First-principles data

Compound & Case & Method & Remark & Computed mean energy of the majority-spin Se p level in the gap (above the valence band edge) [eV] & Computed bottom of the majority-spin Se p level in the gap (above the valence band edge) [eV] & Computed top of the majority-spin Se p level in the gap (above the valence band edge) [eV] & Filling of the majority-spin Se p level in the gap [%] & Share on Se of the majority-spin Se p level in the gap [%] \\
\hline
InGaZnO4 (R3m) with Se on 11.1% of the Ga sites (1.4×10²¹ cm⁻³) & crystal with Ga and Zn in separate layers, periodic array of neutral dopants, at the undoped r2SCAN lattice, site symmetry m, no spin-orbit coupling & DFT-r2SCAN & not checked against measurements; another form is close in energy, and other methods may prefer it & 0.87 & 0.82 & 0.89 & 100 & 43 \\